[DFT-r2SCAN] Pd₇Se₂ (P2₁/c, no. 14): bulk modulus K = 145 GPa
[DFT-r2SCAN] Rh₂FeAl (I4/mmm, no. 139): ΔHf = -0.7 eV/atom
[r2SCAN+rVV10] HgThMoSe₆ (P1, no. 1): calculated electronic band gap = 1.2 eV
[r2SCAN+rVV10] Sc₂SnO₅ (P1̄, no. 2): cell volume per atom = 12 Å3/atom
[PET-OMat, harmonic, on a structure that the potential relaxed and DFT didn't] In₂IrO₅ (C2/m, no. 12): lowest zone-center optical phonon frequency (MLIP, imaginary shown as negative) = 7 1/cm, MLIP highest zone-center phonon frequency without the non-analytical correction = 726 1/cm, MLIP-predicted frequency of the softest cell-doubling mode (negative for an unstable mode) = 3 1/cm, imaginary soft-mode frequency from an ML potential (most negative value, 0 if none) = 0 1/cm, upper limit of the phonon spectrum predicted by an ML potential = 756 1/cm, average phonon frequency from a machine-learning interatomic potential = 339 1/cm
[DFT-HSE06] Sr2Fe3PoO6 (P42/mmc): calculated Eg (direct) = 1.94 eV, calculated SOC-corrected band gap = 1.45 eV
[PBEsol+DMFT at 600 K with a fixed double counting, paramagnetic] CaFeSn3 (Pm-3n), double counting: fixed, bands: pbesol, kelvin: 600: DMFT spectral gap in the paramagnetic state = 0.0 eV, DMFT quasiparticle mass enhancement m*/mb = 2.01, DMFT-calculated electronic heat capacity coefficient per f.u. = 24.2 mJ/(mol K²), largest persistent on-site moment along one axis in the paramagnetic DMFT solution = 1.00 μB, largest DMFT instantaneous local moment m_inst along the spin quantisation axis = 1.96 μB
[DFT-r2SCAN] CuMoO₃ (P1, no. 1): cell volume per atom = 14 Å3/atom
[DFT-r2SCAN] V₂CrH₆ (Immm, no. 71): shear modulus = 76 GPa, modulus of elasticity = 186 GPa
[r2SCAN+rVV10] CaLaThB₃N₆ (P1̄, no. 2), gap: G0W0, wavelength: 320, thickness: 500: calculated Kane energy EP of the lowest direct interband transition = 0.06 eV
[r2SCAN+U+rVV10] MgCr(CO₃)₂ (I4/mcm, no. 140): magnetization M = 0.0 μB/atom
[DFT-HSE06] AgCd₂AlO₄ (I4̄2m, no. 121): calculated Eg (direct) = 1.78 eV, calculated SOC-corrected band gap = 1.34 eV
[DFT-r2SCAN] SrRhAl (P4/nmm, no. 129): ρ_calc = 5.08 g cm⁻³, energy relative to competing phases = 145 meV atom⁻¹, E_coh = 4.24 eV/atom, electronic DOS g(EF) = 0.57 per eV per atom
[r2SCAN+rVV10] Ag₃Ga₂P₃ (P1, no. 1): ΔHf = -0.2 eV/atom
[r2SCAN+rVV10] IrSF (Pnma, no. 62): ΔHf = -0.9 eV/atom
[DFT-r2SCAN] SrGa₂Sn₃ (Pmn2₁, no. 31): ρ_calc = 5.80 g cm⁻³, energy relative to competing phases = -13 meV atom⁻¹
[r2SCAN+rVV10] InNbF8 (Pbcn): ρ_calc = 4.30 g cm⁻³, energy relative to competing phases = 8 meV atom⁻¹, E_coh = 4.80 eV/atom
[DFT-r2SCAN] BaZrS₃ (Cmcm, no. 63): ΔHf = -2.1 eV/atom
[DFT-r2SCAN] Mn2Cu (Immm): ΔHf = 0.0 eV/atom
[DFT-r2SCAN] ReIr₇ (P4/mmm, no. 123): cell volume per atom = 14 Å3/atom
[DFT-HSE06] Be₈SiC₅ (P4̄m2, no. 115): calculated electronic band gap = 1.4 eV
[r2SCAN+U] Na₃Li₃Cu₅F₂₁ (P321, no. 150): ΔHf = -2.2 eV/atom
[DFT-r2SCAN] Lu₂Zn₂O₅ (P2/m, no. 10): cell volume per atom = 13 Å3/atom
[r2SCAN+rVV10] Sn₂WO₄ (R3̄, no. 148), spin polarization neglected: ρ_calc = 7.60 g cm⁻³, E_coh = 5.40 eV/atom